Calculated properties

We ran B2GP-PLYP-D3(BJ)//ωB97X-D3(BJ) on the reaction SnF2Br2(g) → SnF2Br(g) + Br(g) (remark: not checked against measurements) and found that its bond dissociation energy (BDE) at 0 K is 3.00 eV.

We ran ωB97M-V/C-PCM//B3LYP-D4 on the rupture of the Si–N linkage of Si(NHSiH3)2(NH2)–NH2 (a molecular model of silicon nitride) by HF and H3O⁺ acting together in water (3 further explicit waters, etchant at 1 mol/L, its parts already together, a second alternative to the lowest path found, associative path) (remark: this method missed its lab check; rough, as a constrained structure stands in for a saddle; ωB97M-V's Si-N barriers are far below those from measured etch rates) and found that its ΔG‡ at 25 °C (maximum rise in G from the reactants or any prior minimum) is 32.9 kJ mol⁻¹.

When an ordered monolayer of the phosphonic acid C11H26NO3P (R-PO(OH)2 → RPO3H* + ½ H2, R = 11-aminoundecyl) on clean Cu(111) (surface density 3.64 molecules per nm², 1 in each cell) is calculated with optB88-vdW on rev-vdW-DF2 geometries (remark: this kind of calculation missed its lab check; such changes were mostly too negative; noisy by about 0.05 eV), the change in work function after coating (Δφ) is -1.88 eV.

When a free-standing 1.82 nm thick (111) film of Mo (space group Im-3m) (20 atomic layers) is calculated with PBEsol on rescaled r2SCAN geometries (remark: this method missed its lab check on elements' work functions), the work function Φ is 4.03 eV.

We ran RPBE on rescaled r2SCAN geometries on a free-standing 0.76 nm thick (100) film of Rh (space group Fm-3m) (4 atomic layers, with 6.9 F atoms/nm² adsorbed in an ordered layer on the top face, 300 K, current along [001]) (remark: not checked against measurements; functionals differ widely on its moments) and found that its width-normalized ballistic conductance is 14.9 G₀/nm, its ballistic Landauer conductance per cross-sectional area G/A is 1.50 ×10¹⁵ S/m², its ratio of ballistic conductance per cross-sectional area to that of the bulk is 0.642, its (σ/τ)/(σ/τ)_bulk at equal constant τ is 0.374 and its ballistic conductance relative to the clean film along the same crystal direction is 0.719.

When interstitial N next to interstitial N in diamond cubic Si (space group Fd-3m) (charge 0, C2h symmetry, local vibrational mode: the highest of 8, shared by the defect's N and N) is calculated with PBEsol at r2SCAN's lattice, the ω_harm (64-site cell, 1 k-point) is 1053 1/cm.

We ran rev-vdW-DF2 on an adatom of H on free-standing monolayer WS2 (2H) under 4% biaxial tension (remark: depends on the cell's size; the same atoms are lower as another defect; not checked against measurements) and found that its ΔHf(q = 0) vs H2 gas is 1.63 eV.

When the reaction Ru(cymene)(chd)* → Ru(cyclo[C(CH(CH3)2)CHCHC(CH2)CHCH])(chd)* + H* on Ru(0001) precovered with 5.0 H per nm² (1.59 nm² cell, chd: 1,3-cyclohexadiene, cymene: p-cymene) is calculated with harmonic transition-state theory on r2SCAN+rVV10//rev-vdW-DF2 (remark: the same calculation in rev-vdW-DF2 missed its lab check on clean surfaces' barriers; the search may have missed a lower arrangement of the layer; any barrier to entering the layer is left out; may be too fast, as any rise to the separated fragments isn't counted), the base-10 logarithm of the reaction probability per incident gas molecule at 300 °C, if not blocked by the layer is 0.0.

We ran r2SCAN on the C interstitial in alpha-Al2O3 (space group R-3c) (overall spin moment 1 μB when the defect charge is +1, 0 μB when it is 0, metastable arrangement when it is 0) (remark: one charge is never the lowest (negative U)) and found that its mass-weighted lattice relaxation ΔQ between the +1 and 0 charge states is 5.05 amu^½ Å and its maximum atomic displacement between charge states +1 and 0 is 0.98 Å.

We ran optB88-vdW//r2SCAN+rVV10 on the reaction O-H* + MoO2Cl2 → O-MoOCl2(OH)* at a full inhibitor layer of acetic acid (bound by AcOH + OH* → C2H3O2* + H2O; 3.9 per nm²), less one molecule per cell, on amorphous Ta2O5 film surface with an areal OH density of 4.7/nm² (surface cell area 1.27 nm²) (remark: not checked against measurements; one patch of a glass that a learned potential made; other bonds change too; the slab has a lower form) and found that its ΔEr for forming the adsorbed products from the non-interacting reactants is -1.16 eV.

We ran r2SCAN on Zn on Ga's site in InGaZnO4 (space group P2/m) (with its cations ordered, net spin 2 μB at charge +1 and 1 μB at charge 0, in a metastable form at charge +1) (remark: one charge would lose its carrier to a band; depends on the cell's size; such barriers missed their lab check, and real ones can be far lower) and found that its classical barrier to hole trapping by the defect in charge state 0, from configuration-coordinate curves is 0.14 eV.

We ran LDA on Al,Ge-codoped polar orthorhombic (Pca2_1) HfO2 with Al on 12.5% and Ge on 6.25% of the cation sites and compensating vacancies on 3.12% of the O sites (fully relaxed Hf26Al4Ge2O62 supercell, one special quasi-random structure) (remark: not checked against measurements; the polar phase is strongly distorted) and found that its computed bandgap energy (counting any defect levels) is 3.56 eV.

We ran HSE06 on r2SCAN geometries on a PKA on the O sublattice of N2OSi2 (sinoite-type, a > b > c, coordinated by 2 Si, 200-atom cell, T = 0 K, initial velocity along [-0.25 0.08 -1], 75° from a bond vector toward a neighbor, aimed to miss the Si atom 4.8 Å ahead by 0.5 Å, one run at a recoil energy of 10.9 eV) (remark: not checked against measurements) and found that its highest potential energy of any trajectory frame, referenced to the ideal crystal is 9.33 eV.

When the gas-phase dissociative electron attachment e⁻ + SiEt → Si⁻ + C2H5 is calculated with PBE0-D3(BJ)//ωB97X-D3(BJ) (remark: not checked against measurements), the reaction threshold energy from thermochemistry at 0 K is 1.32 eV.

We ran r2SCAN on rescaled RPBE geometries on the C interstitial in Ni (space group Fm-3m) (ferromagnetic host, exposed to CH4 and H2 at 1 bar each, provided no compound precipitates) (remark: the same calculation in RPBE missed its lab check on heats of solution; this functional tends to overestimate metals' moments) and found that its log10 of the equilibrium concentration of dissolved C in atoms per host atom at 100 °C is -22.4, its log10 of the equilibrium concentration of dissolved C in atoms per host atom at 400 °C is -10.1 and its log10 of the equilibrium concentration of dissolved C in atoms per host atom at 800 °C is -4.2.

When an O atom (bonded to 1 In and 3 Ga; 2.55 Å from the defect) at interstitial H (charge -1; as a hydroxyl; nearest metals Ga at 2.3 Å, Ga at 2.4 Å, In at 2.6 Å, Ga at 2.8 Å and Ga at 3.0 Å) in amorphous In-Ga oxide (In:Ga = 1:5) is calculated with r2SCAN (remark: not checked against measurements; a learned potential made the glass; metals trap two of the electrons, and in HSE06 such forms are almost never as stable as charge +1; without the cell's charged background, about 0.2 eV higher per unit of positive charge; with the core hole its sign may differ), the initial-state oxygen 1s core-electron binding energy minus its mean value in the film without defects is -0.16 eV and the change in the atom's initial-state O 1s binding energy on introducing the defect is -0.51 eV.

When an isolated system of one neutral phosphorus atom and one neutral krypton atom (lowest state identified, atoms colliding head-on, vs. initial relative kinetic energy) is calculated with scalar-relativistic MP2 (remark: not checked against measurements), the r_min at 1 eV is 2.587 Å, the r_min at 3 eV is 2.063 Å, the r_min at 10 eV is 1.633 Å, the r_min at 30 eV is 1.343 Å, the r_min at 100 eV is 1.036 Å and the r_min at 300 eV is 0.752 Å.

We ran PBEsol on rescaled r2SCAN geometries on an extra F atom in amorphous WSi2 (mean over cells, most stable site half filled in equilibrium with ideal F2 gas) (remark: not checked against measurements; a cell of the glass isn't fully settled; a most stable site has a host atom moved to another place, and a lower one may have been missed; a learned potential made the glass) and found that its log₁₀ P (gas pressure P in bar) at 25 °C is -70.8, its log₁₀ P (gas pressure P in bar) at 100 °C is -54.8 and its log₁₀ P (gas pressure P in bar) at 400 °C is -26.7.

We ran r2SCAN on the C interstitial in α-quartz O2Si (total spin moment of 1 μB in the -1 charge state and 0 μB in the -2 charge state) (remark: such energies were too low in their lab check) and found that its Franck-Condon photoionization energy for electron release from charge -2 is 1.93 eV and its vertical emission energy for radiative hole capture at charge state -2 is 4.68 eV.

We ran r2SCAN with HSE06 band edges on a Cu-for-Al substitution in alpha-AlF3 (remark: this method missed its lab check on levels) and found that its ZPL (e⁻ capture at q = 0) is 5.95 eV, its lattice reorganization energy λ (e⁻ capture, initial q = 0) is 1.42 eV, its mean phonon energy Eph for capture of an electron by the 0 charge state is 83 meV, its lower limit of the Huang-Rhys parameter for electron capture at q = 0 is 17.1, its classical activation energy for non-radiative electron capture by a centre of charge 0 is 3.61 eV and its emission FWHM at room temperature for electron capture in charge state 0 is 0.84 eV.

When a pair made of a C-for-N substitution and the N vacancy in β-N4Si3 (energetically preferred configuration in each charge state) is calculated with HSE06 (remark: not checked against measurements), the algebraically smallest eigenvalue of Pij, the elastic dipole tensor, in the 0 charge state (positive if the crystal expands) is -0.2 eV, the intermediate eigenvalue of the elastic dipole tensor in charge state 0 (positive for lattice expansion) is 0.3 eV and the largest principal value of the elastic dipole tensor in charge state 0 (positive for lattice expansion) is 2.7 eV.

When an O atom (bonded to 1 Ga and 2 Zn; 2.86 Å from the defect) at interstitial H (charge -1; as H on metal; nearest metals Zn at 1.6 Å, Zn at 1.9 Å, Zn at 2.6 Å, Zn at 2.8 Å and Zn at 2.9 Å) in amorphous In-Ga-Zn-O (In:Ga:Zn = 1:1:4) is calculated with HSE06 on r2SCAN geometries (remark: such values missed their lab check; a learned potential made the glass; usually not the lowest form at this charge; includes a lasting rearrangement of the glass), the NQCC C_Q for ¹⁷O is -4.72 MHz.

When an O atom (bonded to 3 In and 1 Ga; 2.97 Å from the defect) at an O vacancy holding one H (charge +1; as H on metal; the missing O was bonded to 3 In and 1 Ga; nearest metals In at 1.9 Å, In at 2.2 Å, In at 2.6 Å, Ga at 2.7 Å and In at 3.8 Å) in amorphous In-Ga-Zn-O (In:Ga:Zn = 3:2:1) is calculated with LAK on r2SCAN geometries (remark: such values missed their lab check; a learned potential made the glass), the NQCC C_Q for ¹⁷O is 3.12 MHz.

When a F-for-As substitution in zinc-blende AsGa (space group F-43m) (charge +1, spin 1/2, about Cs symmetry, nucleus: F with 2 Ga at 2.04 to 2.05 Å, part of the defect, 3.13 Å from the atom with the most spin) is calculated with HSE06 (remark: this charge is never the stable one), the net spin within the atom's Voronoi cell is 0.079 electrons, the PAW-sphere s spin population of the atom is 0.005 electrons and the p contribution to the site's PAW-sphere spin magnetisation is 0.009 electrons.